DFT results

Q: What does PBEsol (partly with r²SCAN force constants) + T-matrix and Boltzmann transport give for the point defect N(O) in β-gallium sesquioxide (C2/m, no. 12) (threefold-coordinated O site with two tetrahedral Ga neighbors, +1 charge state, N displaced off-site, free-carrier scattering neglected, defect concentration 1×10²⁰ cm⁻³, directionally averaged) (remark: the same calculation in r2SCAN missed its lab check on dopants that give free carriers; the defect's scattering is probably a little low)?
A: The 300 K lattice thermal conductivity with phonon MFPs boundary-limited to 20 nm is 5.17 W/m·K, the 300 K lattice thermal conductivity with phonon MFPs boundary-limited to 100 nm is 8.27 W/m·K and the 300 K lattice thermal conductivity with phonon MFPs boundary-limited to 1000 nm is 12.5 W/m·K.

Q: What does DFT-r2SCAN give for a Ga atom (bonded to 4 O; 3.53 Å from the defect) at an O vacancy (charge 0; the missing O was bonded to 3 In; nearest metals In at 1.9 Å, In at 1.9 Å, In at 2.0 Å, Ga at 3.5 Å and In at 3.8 Å) in amorphous mixed oxide of indium, gallium and zinc in the atomic proportions 3:1:1 (remark: not checked against measurements; a learned potential made the glass; with the core hole its sign may differ)?
A: The Ga 1s XPS binding energy shift (initial-state approximation) referenced to the mean of all Ga sites in the defect-free film is 0.14 eV and the Ga 1s binding energy shift without final-state effects, relative to the same atom in the absence of the defect is 0.03 eV.

Task: estimate the r²SCAN-D4//PBE0-D3(BJ) result for the gas-phase reaction Pb(NEt2)2 → PbH(NEt2) + EtN=CHMe (remark: not checked against measurements).
Answer: reaction enthalpy at 298 K 84.1 kJ mol⁻¹

Task: estimate the ωB97M-V/C-PCM//B3LYP-D4 result for aqueous Si–N cleavage of the Si(NH2)2F-N(SiH3)2 cluster model of SiN_x with water as the reactant and H3PO4 as the promoter (3 additional explicit water molecules, 1 M etchant, associative pathway, not the lowest path found) (remark: this method missed its lab check; ωB97M-V's Si-N barriers are far below those from measured etch rates).
Answer: Δ‡G at 25 °C (greatest increase from the reactants or any preceding local minimum) 47.1 kJ mol⁻¹

Task: estimate the DFT-r2SCAN result for In at the coincidence heterointerface of Cu(111) on Si-terminated 3C-SiC(111) (substituting for Cu 1.2 Å from the interface plane, one solute atom per 0.72 nm², matched at 13:9 surface cells, rotated by 13.9°, SiC strained by -1.4% and -1.4%) (remark: not checked against measurements; an idealized interface, with no sites tried inside the SiC).
Answer: segregation energy relative to a substitutional site in bulk Cu (negative = favorable segregation) 0.00 eV

Task: estimate the DFT-r2SCAN result for the V(C)-B(C) complex in rock-salt titanium(IV) carbide (Fm-3m, no. 225) (in the lowest-energy configuration along its migration path) (remark: a rival form or path lies close; not checked against measurements).
Answer: relaxation volume ΔV_rel 2.9 Å3

Q: What does DD-PBE0 on HSE06 geometries give for N on Si's site in beta-Si3N4 (P63/m) (charge 0, spin 1/2, about C1 symmetry, nucleus: Si with 4 N at 1.71 to 1.79 Å, 2.8 Å from the atom with the most spin)?
A: The net spin within the atom's Voronoi cell is 0.007 electrons.

Q: What does PBE0-D3(BJ)//ωB97X-D3(BJ) give for the gas-phase ion-pair dissociation e⁻ + SeH(NH2) → Se(NH2)⁺ + H⁻ + e⁻ (remark: not checked against measurements)?
A: The thermochemical threshold at 0 K is 10.71 eV.

Q: What does PBEsol ΔSCF on r²SCAN+rVV10 geometries give for a surface Si atom (bonded to 3 O, and to F of the adsorbate; 1.2 Å below the adsorbate-free surface's top heavy atom) beside reacted F2 (split into 2 × F (on Si)) on dried non-crystalline SiO2 with strained, surface-exposed Si and free OH at an areal density of 1.4 nm⁻² (at a coverage of 0.69/nm²) (remark: its lab check passed, but had no case like this; one small patch, and a learned potential made the glass; the surface is metastable, as it has a lower form; other products may be lower)?
A: The Si 2p3/2 XPS peak position on a binding-energy scale zeroed at the adsorbate-free surface's vacuum level and calibrated with one measured line is 108.98 eV and the silicon 2p3/2 core-electron binding energy shift (ΔCEBE) from the same level in the substrate is 0.41 eV.

Q: What does r²SCAN on r²SCAN+rVV10 geometries give for a surface Ru atom (bonded to 9 Ru, and to O of the adsorbate; 1.2 Å below the adsorbate-free surface's top heavy atom) beside intact adsorbed iPrOH on Ru(0001) slab with an ordered (2×2) overlayer of O adatoms in threefold hcp positions (¼ monolayer) (at a coverage of 0.99/nm²)?
A: The net Bader charge of the ruthenium atom in the ground state is 0.16 e and the atoms-in-molecules (AIM) charge on Ru with the core vacancy present and its charge counted is -0.14 e.

Q: What does detailed balance with unit sticking on r²SCAN+rVV10//rev-vdW-DF2 give for AlClI2 adsorbed on Al-terminated γ-TiAl(110) (remark: the same calculation in rev-vdW-DF2 missed its lab check on binding energies; the slab's lower magnetic state isn't used)?
A: The log10 of the desorption rate constant in s⁻¹ at 200 °C is -6.8, the log10 of the desorption rate constant in s⁻¹ at 300 °C is -2.6 and the log10 of the desorption rate constant in s⁻¹ at 400 °C is 0.3.

Q: What does PBE0-D3(BJ)//ωB97X-D3(BJ) give for the gas-phase reaction Hf(CH3)2Cp2 + SiH(NH2)3 → HfH(CH3)Cp2 + Si(CH3)(NH2)3 (second reactant: a molecular model of a hydride on nitride; surface modeled: silicon nitride) (remark: not checked against measurements)?
A: The enthalpy of reaction at 298 K is -21.2 kJ mol⁻¹.

Q: What does DFT-r2SCAN give for the (001) surface of NiSi (Pnma) (MnP-type structure, axes b < a < c, 16.7 Å slab, cut between atomic planes 0.93 Å apart, with Si outermost on both sides, reconstructed in a cell of 5.11 × 6.69 Å, for the Ni atom 1.15 Å below the outermost atom)?
A: The net Bader charge is -0.44 e, the nearest-neighbor Ni–Si distance (smaller of 2 distinct values) is 2.23 Å and the nearest-neighbor Ni–Si distance (larger of 2 distinct values) is 2.231 Å.

Task: estimate the r²SCAN ΔSCF on r²SCAN+rVV10 geometries result for an I atom (in I3Ti; bonded to Ti, and to Al of the surface; one of 3 alike) of reacted TiI4 (split into I3Ti (on Al and O) and I (on Al)) on bare α-Al2O3(0001) (coverage 0.73 per nm²) (remark: not checked against measurements; other products may be lower).
Answer: initial-state part of the I 3d5/2 shift (relative to I bonded to Ti in gaseous titanium tetraiodide) -0.16 eV

Q: What does HSE06 on r²SCAN geometries give for a Zn atom (bonded to 4 O at 1.90 to 2.04 Å) (the lower in coupling of 2 such) in amorphous In-Ga-Zn oxide (In:Ga:Zn = 1:1:4) (defect-free, quenched sample 1) (remark: such values missed their lab check; a learned potential made the glass)?
A: The zinc-67 quadrupolar coupling C_Q is -19.0 MHz.

Task: estimate the LC-ωPBE-D3(BJ)/SMD//B3LYP-D4 with no outer waters and a literature proton hydration energy result for the aqueous equilibrium [In(C4H4O6)(H2O)4]⁺ ⇌ [In(C4H4O6)(OH)(H2O)2] + H2O + H⁺ (ligand, in any protonation state: L-tartrate) (remark: the same calculation in ωB97M-V/SMD missed its lab check; the method's mean absolute error on like measurements is 4.1 log units).
Answer: −log₁₀ Ka (T = 25 °C) 2.0

Q: What does ωB97M-V/SMD//B3LYP-D4 with no outer waters give for [Ni(NCS)(H2O)5]⁺ dissolved in water (octahedral, triplet, ligand bound by 1 N; ligand, in any protonation state: thiocyanate)?
A: The net atomic charge of nickel from intrinsic atomic orbitals is 1.40 e, the partial charge of the coordinated NCS group in the intrinsic atomic orbital basis is -0.85 e, the average IAO charge per water ligand is 0.09 e, the intrinsic atomic orbital (IAO) charge of the most positive hydrogen is 0.435 e and the spin population ρs(Ni) is 1.78.

Task: estimate the HISS + transition-state theory with a kT/h prefactor result for a Si dangling bond (backed by three O) near the interface of SiO2 on Si(001) under 1.5% biaxial tension (3.6 Å into the amorphous SiO2 from interface 2, total charge 0, reaction: Si• + H2 → Si-H + H) (remark: one path at one site in one model; the same calculation in HSE06 missed its lab check).
Answer: log10(kf/s⁻¹) with zero-point energy correction at 125 °C 8.3, log10(kf/s⁻¹) with zero-point energy correction at 400 °C 10.4, decadic logarithm of the ZPVE-corrected rate constant of the reverse reaction in s⁻¹ at 125 °C 10.7 and decadic logarithm of the ZPVE-corrected rate constant of the reverse reaction in s⁻¹ at 400 °C 11.8

Task: estimate the LAK on r²SCAN geometries result for a Ga atom (neighbours O at 1.83, 1.85 and 1.86 Å; nearest metal Zn at 2.88 Å; 1.85 Å from the defect) with the most spin in its sphere at an O vacancy (charge +1; the missing O was bonded to 1 In, 1 Ga and 2 Zn; nearest metals Ga at 1.9 Å, Zn at 2.0 Å, Zn at 2.3 Å, In at 2.8 Å and Ga at 3.5 Å) in amorphous In-Ga-Zn oxide (In:Ga:Zn = 1:3:6) (remark: not checked against measurements; a learned potential made the glass; the isotropic part lacks core polarization; this form is never the stable one in HSE06).
Answer: ⁶⁹Ga Fermi-contact hyperfine constant 1008 MHz, gallium-69 principal hyperfine value of least magnitude 951 MHz, intermediate-magnitude ⁶⁹Ga A-tensor principal component 953 MHz and largest-magnitude principal component of the gallium-69 hyperfine interaction 1122 MHz

Q: What does LAK on r²SCAN geometries give for a Ga atom (bonded to 5 O at 1.89 to 1.99 Å) in amorphous mixed oxide of indium, gallium and zinc in the atomic proportions 10:1:1 (pristine, quenched model 2) (remark: such values missed their lab check; a learned potential made the glass)?
A: The nuclear quadrupole coupling constant C_Q of ⁷¹Ga is 7.2 MHz.

Q: What does HISS give for the point defect Ga(i) in GaN (gallium mononitride) (spin magnetic moments of 1 and 0 μB in charge states +2 and +1, respectively)?
A: The total mass-weighted distortion ΔQ (+2/+1) is 6.38 amu^½ Å and the peak atomic displacement for the +2/+1 charge-state pair is 0.68 Å.

Q: What does r²SCAN+rVV10 give for the reaction SiH2* → SiH* + H* (decomposition of an adsorbed fragment; the group's H moves to a surface Ge atom that is bonded to its site) bridging neighbouring atoms of two dimers in one row (Ge and Ge) on otherwise bare Ge(001)-(2×1) (2.56 nm² supercell) (remark: this method missed its lab check on barriers)?
A: The reaction barrier is 1.12 eV and the reverse activation energy is 0.74 eV.

Q: What does harmonic transition-state theory on r²SCAN+rVV10//rev-vdW-DF2 give for the elementary step CHNH* → HCN* + H* on the Si-terminated (011) surface of PtSi (axes b < a < c) (remark: the same calculation in rev-vdW-DF2 missed its lab check on barriers)?
A: The log10 kf(200 °C) in s⁻¹ is -0.9, the log10 kf(300 °C) in s⁻¹ is 1.8, the log10 kf(400 °C) in s⁻¹ is 3.7 and the log10(k_rev/s⁻¹) at 300 °C, per site at unit coverages is -0.3.

Task: estimate the HSE06-D3(BJ)//r²SCAN+rVV10 with a ωB97M-V cluster correction result for the reaction SiH2Cl2(g) → SiH2Cl* + Cl* (dissociative adsorption) at the two atoms of one dimer (bare Si and bare Si) on H-terminated Si0.25Ge0.75(001)-(2×1) apart from the reaction site (2.51 nm² supercell) (remark: r2SCAN+rVV10 missed its lab check on barriers; one random arrangement of the alloy).
Answer: barrier height referenced to the adsorbed state 0.17 eV, transition-state energy relative to the separated reactants -0.40 eV, reverse activation energy 2.06 eV and effective energy barrier (largest climb from any state to any later state on the path) 0.17 eV